Simulation summary

Within DFT-PBE, the point defect Fe_Mo in ordered W0.5Mo0.5Se2 (P-6m2) ((0001)-oriented, in-plane biaxial strain of -1.6%, 1 of 4 sites doped) is found to have a net magnetic moment of the simulation cell (spin only) of 2 Bohr magnetons and a highest spin moment of any atom of 2.082 Bohr magnetons.

Within DFT (LDA), the neutral point defect V_Al in scandium aluminum nitride ScAl2N3 (Immm) (30 atoms/cell) (remark: doubtful) is found to have a net magnetic moment of the simulation cell (spin only) of 0.416 Bohr magnetons and a highest spin moment of any atom of 0.081 Bohr magnetons.

Within DFT-PBEsol, the point defect Cl_O (site 6 of 6) in calcium zinc oxide CaZnO2 (P3m1) (4.17% Cl doping) (remark: doubtful: the moment doesn't fit the electron count, so bands are partly filled on this k-mesh) is found to have a net magnetic moment of the simulation cell (spin only) of 0.555 Bohr magnetons and a highest spin moment of any atom of 0.020 Bohr magnetons.

Cd substituting for Y in YVO4 (I41/amd) (16.7% Cd) was studied in PBE+U (remark: doubtful: the moment doesn't fit the electron count, so bands are partly filled on this k-mesh), where its net magnetic moment of the simulation cell (spin only) equals 0.804 Bohr magnetons and its highest spin moment of any atom equals 0.065 Bohr magnetons.

Within DFT (LDA), the neutral point defect V_Ga in ordered In0.5Ga0.5S (P-6m2) (32 atoms/cell) (remark: doubtful) is found to have a net magnetic moment of the simulation cell (spin only) of 0.347 Bohr magnetons and a highest spin moment of any atom of 0.025 Bohr magnetons.

The point defect In_Cd in alpha-anhydrous cadmium sulfate (1 out of 4) was studied in PBE+D3 (remark: doubtful), where its net magnetic moment of the simulation cell (spin only) equals 0.322 Bohr magnetons and its highest spin moment of any atom equals 0.240 Bohr magnetons.

The point defect In_Sn in dolomite-type SrB2SnO6 (1 out of 4) was studied in r2SCAN+rVV10, where its net magnetic moment of the simulation cell (spin only) equals 1 Bohr magnetons and its highest spin moment of any atom equals 0.061 Bohr magnetons.

Within DFT (LDA), the neutral point defect Ir_i in potassium iridium oxide K4IrO4 (I4/m) (36 atoms/cell) is found to have a net magnetic moment of the simulation cell (spin only) of 9 Bohr magnetons and a highest spin moment of any atom of 1.508 Bohr magnetons.

Within DFT-PBE, the neutral point defect Ga_P in ordered In0.75Ga0.25P (P-43m) (32 atoms/cell) (remark: doubtful: the moment doesn't fit the electron count, so bands are partly filled on this k-mesh) is found to have a net magnetic moment of the simulation cell (spin only) of 0.887 Bohr magnetons and a highest spin moment of any atom of 0.128 Bohr magnetons.

Within r2SCAN+D3(BJ), the point defect Si_N (site 2 of 6) in ordered Ga0.875Al0.125N (Cm) (1 out of 24) is found to have a net magnetic moment of the simulation cell (spin only) of 1 Bohr magnetons and a highest spin moment of any atom of 0.169 Bohr magnetons.

Within DFT-PBEsol, Nb substituting for Hf (site 1 of 2) in HfSiC2 (Cm) (under -1.5% of biaxial strain in the (11-20) plane (on the ordered crystal's own axes), 1 in 8) is found to have a net magnetic moment of the simulation cell (spin only) of 0.996 Bohr magnetons and a highest spin moment of any atom of 0.168 Bohr magnetons.

Si substituting for Sb (site 1 of 4) in Al3AsSb2 (P3m1) (1 in 12) was studied in mBJ (remark: doubtful), where its net magnetic moment of the simulation cell (spin only) equals 0.004 Bohr magnetons and its highest spin moment of any atom equals 0.000 Bohr magnetons.

A neutral Sc-on-Si antisite in thortveitite (Sc2Si2O7) (C2/m) (33-atom cell) was studied in r2SCAN+rVV10, where its net magnetic moment of the simulation cell (spin only) equals 1 Bohr magnetons and its highest spin moment of any atom equals 0.341 Bohr magnetons.

Within SCAN, a neutral In vacancy in chalcopyrite LiInSe2 (I-42d) (32-atom cell) is found to have a net magnetic moment of the simulation cell (spin only) of 1 Bohr magnetons and a highest spin moment of any atom of 0.200 Bohr magnetons.

The neutral point defect Li_i in ordered CdS0.4Se0.2Te0.4 (Cm) (30 atoms/cell) was studied in DFT-PBEsol (remark: doubtful: the moment doesn't fit the electron count, so bands are partly filled on this k-mesh), where its net magnetic moment of the simulation cell (spin only) equals 0.526 Bohr magnetons and its highest spin moment of any atom equals 0.026 Bohr magnetons.

The point defect I_Te (6-fold site) in a sheet of tin bismuth telluride SnBi2Te4 (6.25% I doping) was studied in B3LYP (remark: doubtful), where its net magnetic moment of the simulation cell (spin only) equals 0.500 Bohr magnetons and its highest spin moment of any atom equals 0.021 Bohr magnetons.

Within revPBE, the point defect C_N (next to 2 In, 3 Sc and 1 Y) in yttrium scandium indium nitride YSc2InN4 (I-4m2) (1 out of 16) (remark: doubtful) is found to have a net magnetic moment of the simulation cell (spin only) of 0.481 Bohr magnetons and a highest spin moment of any atom of 0.183 Bohr magnetons.

Within r2SCAN+D3(BJ), the neutral point defect V_Au in cesium gold sulfide Cs4Au6S5 (P31m) (30 atoms/cell) is found to have a net magnetic moment of the simulation cell (spin only) of 1 Bohr magnetons and a highest spin moment of any atom of 0.179 Bohr magnetons.

Within PBE+D3(BJ), the point defect Ba_Rb in rubidium chloride (RbCl) (Cmmm) (25% Ba-doped, under -1.2% (110) epitaxial strain) (remark: doubtful) is found to have a net magnetic moment of the simulation cell (spin only) of 0.468 Bohr magnetons and a highest spin moment of any atom of 0.060 Bohr magnetons.

Ga substituting for Ge in Ge3Si3N8 (P-6) (1 in 6) was studied in DFT-PBE (remark: doubtful), where its net magnetic moment of the simulation cell (spin only) equals 0.030 Bohr magnetons and its highest spin moment of any atom equals 0.002 Bohr magnetons.

The point defect N_O in aluminum oxide Al6O (R-3m) (1 out of 4) was studied in DFT-r2SCAN (remark: doubtful), where its net magnetic moment of the simulation cell (spin only) equals 0.173 Bohr magnetons and its highest spin moment of any atom equals 0.026 Bohr magnetons.

Within DFT-PBE, the neutral point defect V_Zn in zinc-blende ZnO (32 atoms/cell) (remark: doubtful: the moment doesn't fit the electron count, so bands are partly filled on this k-mesh) is found to have a net magnetic moment of the simulation cell (spin only) of 0.894 Bohr magnetons and a highest spin moment of any atom of 0.117 Bohr magnetons.

The point defect Zn_Na in ordered Na0.5Li0.5NbO3 (R3) (1 out of 4) was studied in DFT-PBE (remark: doubtful), where its net magnetic moment of the simulation cell (spin only) equals 0.332 Bohr magnetons and its highest spin moment of any atom equals 0.071 Bohr magnetons.

Within DFT (LDA), the point defect Cd_In in ordered In0.5Ga0.5Se (P-3m1) (1 out of 8) (remark: doubtful) is found to have a net magnetic moment of the simulation cell (spin only) of 0.466 Bohr magnetons and a highest spin moment of any atom of 0.039 Bohr magnetons.

Within r2SCANh, the point defect Ga_Si (site 2 of 2) in α-trisilicon tetranitride (1 out of 12) (remark: doubtful) is found to have a net magnetic moment of the simulation cell (spin only) of 0.000 Bohr magnetons and a highest spin moment of any atom of 0.208 Bohr magnetons.

Bi substituting for Pb (4-fold site) in Pb3ZrTi2O9 (Pm) (1 in 6) was studied in DFT-PBEsol (remark: doubtful: the moment doesn't fit the electron count, so bands are partly filled on this k-mesh), where its net magnetic moment of the simulation cell (spin only) equals 0.776 Bohr magnetons and its highest spin moment of any atom equals 0.175 Bohr magnetons.

Lu substituting for Ba in KBa2AsBr2 (Amm2) (1 in 8) was studied in PW91 (remark: doubtful: the moment doesn't fit the electron count, so bands are partly filled on this k-mesh), where its net magnetic moment of the simulation cell (spin only) equals 0.751 Bohr magnetons and its highest spin moment of any atom equals 0.309 Bohr magnetons.

Within r2SCAN+rVV10, the neutral point defect F_i in ordered Rb0.5K0.5AlF4 (Cmmm) (24 atoms/cell) is found to have a net magnetic moment of the simulation cell (spin only) of 1 Bohr magnetons and a highest spin moment of any atom of 0.586 Bohr magnetons.

Within DFT-PBEsol, the neutral point defect V_Al (site 1 of 2) in ordered In0.5Ga0.5AlO3 (R3) (40 atoms/cell) is found to have a net magnetic moment of the simulation cell (spin only) of 3 Bohr magnetons and a highest spin moment of any atom of 0.339 Bohr magnetons.

The neutral point defect V_Hf in niobium hafnium oxide Nb2HfO6 (P42/mnm) (36 atoms/cell) was studied in DFT-r2SCAN (remark: doubtful), where its net magnetic moment of the simulation cell (spin only) equals 0.144 Bohr magnetons and its highest spin moment of any atom equals 0.035 Bohr magnetons.

Within DFT-PBEsol, the point defect Cu_Mg in rock-salt magnesium monoxide (1 out of 27) is found to have a net magnetic moment of the simulation cell (spin only) of 0.999 Bohr magnetons and a highest spin moment of any atom of 0.598 Bohr magnetons.

The point defect Sb_Te in a sheet of WSTe (8.33% Sb doping) was studied in PBE+D3(BJ) (remark: doubtful), where its net magnetic moment of the simulation cell (spin only) equals 0.000 Bohr magnetons and its highest spin moment of any atom equals 0.000 Bohr magnetons.